Calculated properties

TiCoPtAl intermetallic in No. 51, +1.5% [010] uniaxial strain; DFT-PBEsol; D(E) averaged from about 0.2 eV below to about 0.2 eV above EF 0.701 states/eV per atom; strain energy 1.193 meV/atom; uniaxial stress σ (positive in tension) 1.584 GPa
ZrMoS2Te2 in P3m1; SCAN; D(E) averaged from about 0.2 eV below to about 0.2 eV above EF 0.287 states/eV per atom